Simulation summary

Ag2In2SeTe3 (C2) was studied in LAK, where its calculated electronic band gap equals 0.77 eV.